First-principles data

1. AlN, H in an interstitial position, charge 0, spin 1/2, about C3v symmetry, nucleus: Al with 4 N at 1.88 to 1.90 Å, 3.96 Å from the atom with the most spin, mean of 3 alike: DD-PBE0 on HSE06 geometries (remark: this charge is never the stable one) ²⁷Al quadrupolar coupling constant 1.76 MHz, site spin magnetisation (Voronoi-cell integration) 0.012 electrons
2. alpha-Al₂O₃, Mg-H pair (Mg(Al)–Hᵢ), charge +1, spin 1/2, about C1 symmetry, nucleus: Al with 6 O at 1.85 to 1.95 Å, 1.92 Å from the atom with the most spin: DD-PBE0 on HSE06 geometries (remark: this charge is never the stable one) ²⁷Al quadrupolar coupling constant 4.21 MHz, site spin magnetisation (Voronoi-cell integration) -0.005 electrons